First-principles data

- Mg6Ga2N [Fm-3m]: r²SCAN (remark: without LO-TO splitting) highest zone-center phonon frequency 505 cm⁻¹
- Ta8AlGaGe2 [P422], -1.2% biaxial strain in the (001) plane: GGA-PBEsol (remark: without LO-TO splitting) highest zone-center phonon frequency 415 cm⁻¹